Calculated properties

formula & space group & system & theory & remark & result \\
\hline
wurtzite AlN & - & H(i)–Zn(Al) center, spin magnetic moments of 1 and 0 μB in charge states +1 and 0, respectively & HISS & such values missed their lab check & E_rel (q = +1, from the q = 0 geometry) 0.67 eV; Huang–Rhys factor in charge state +1, starting from the geometry of charge state 0 14; effective vibrational energy ħΩ of the charge +1 state along the +1/0 configuration coordinate 39 meV; E_rel (q = 0, from the q = +1 geometry) 0.89 eV; Huang–Rhys factor in charge state 0, starting from the geometry of charge state +1 16; effective vibrational energy ħΩ of the charge 0 state along the +1/0 configuration coordinate 48 meV \\
clean GaN(10-10) surface & - & O atom (bonded to H and C, and to Ga of the surface; donating an H bond to N) of intact adsorbed iPrOH, surface coverage 1.01 nm⁻² & PBEsol ΔSCF on r2SCAN+rVV10 geometries & its lab check passed, but had no case like this; at best metastable, as a reacted form is lower & EB(O 1s) (adsorbate-free surface E_vac = 0, calibrated to one experimental line) 537.56 eV \\
amorphous HfSiO4 & - & reaction Si-O + H2S → Si-SH + H-O of one molecule with one Si-O bond, at one 1.61 Å bond picked for a low transition state and for a low product, with the attacked Si bonded to 4 O, and the leaving O to 1 Si and 1 Hf at an angle of 137° to the bond & r2SCAN on r2SCAN+rVV10 geometries & the same calculation in r2SCAN+rVV10 missed its lab check on reaction energies; a learned potential made the glass; other bonds change too; the search is unsure in glasses with a metal; the attacked bond doesn't fully break & ΔEr with respect to the isolated gas molecule and the empty glass host (exothermic if < 0) 0.21 eV \\
hydroxyl-terminated α-Al2O3(0001) at a bridging OH coverage of 15.3 nm⁻² & - & Cl atom (in ClZr; bonded to Zr) of the adsorbed product of the step O-H* + (O)2ZrCl2* → (O)3ZrCl* + HCl (earlier: ZrCl4 binds at O-H and loses Cl as HCl, then the grafted group loses Cl as HCl to another O-H), surface coverage 0.73 nm⁻² & r2SCAN ΔSCF on r2SCAN+rVV10 geometries & not checked against measurements; the product may have lower forms & Cl 2p3/2 binding energy minus that of Cl bonded to Zr in gaseous ZrCl4 -3.16 eV; Cl 2p3/2 BE shift, initial-state part (reference: Cl bonded to Zr in gas-phase ZrCl4) -2.56 eV; electronic relaxation part of the chlorine 2p3/2 XPS shift, referenced to Cl attached to Zr in ZrCl4 vapour -0.60 eV \\
BN & F-43m & S on N's site next to a vacancy of N, charge +1, spin 1/2, about Cs symmetry, nucleus: B with 4 N at 1.55 to 1.57 Å, 2.45 Å from the atom with the most spin, mean of 2 alike & DFT-HSE06 & a lower, rearranged state exists & ¹¹B quadrupolar coupling constant CQ 0.26 MHz; η 0.63; atomic spin population (Voronoi partitioning) 0.009 electrons; PAW-sphere s spin population of the atom 0.002 electrons; net p-electron spin within the atom's projector augmented-wave sphere 0.005 electrons \\
NiSi2 & Fm-3m & point defect Co(Si) & PBEsol on r2SCAN geometries & not checked against measurements & dissolution energy of Co with elemental bulk Co and Si as reference states -0.22 eV \\
m-ZrO2 & - & Sr(Zr)–N(O) center, charge +3, on the O site with 3 Zr at 2.05 to 2.16 Å, atom: O with 1 N at 1.27 Å, 2 Zr at 2.27 to 2.60 Å and 1 Sr at 2.41 Å, 1.3 Å from the defect & DFT-r2SCAN & - & net Bader charge on O in the ground state -0.73 e; change in O Bader charge relative to the perfect crystal 0.57 e \\
substitutional nitrogen (N_O) near the interface in an amorphous SiO2-on-InGaZnO4 stack, both layers amorphous & - & z = 5.5 Å into a-SiO2 (z = 0 at interface 1), bonding neighbors: 2 Si & HISS & one site in one model; includes a wider rearrangement of the stack; not converged with the cell's size; an unsure charge correction; the same calculation in HSE06 missed its lab check & trap energy ET − EV for the +5/+3 transition, with respect to the a-InGaZnO4 valence band 0.64 eV; trap energy ET − EV for the +3/+2 transition, with respect to the a-InGaZnO4 valence band 1.59 eV \\